{"formula": "Si: silicon with 1 C and 1 Si added, in charge state +2, structure 8a873e", "xc": "PBEsol", "energy change from the start [eV]": 0.13}
{"formula": "HfO2: the (−111) surface of monoclinic HfO2 with 2 F and 2 H added, and 1 O removed, structure ead333", "xc": "r2SCAN", "energy change from the start [eV]": -3.33}